When CoRu3Ag6Cu6 (space group Pm) is calculated with HSE12 (remark: doubtful: it includes the strain energy of another functional's geometry), the alloy formation enthalpy from the R-3m parent compounds Co2Ag3Cu3 and Ru2Ag3Cu3 is -64.69 meV per atom.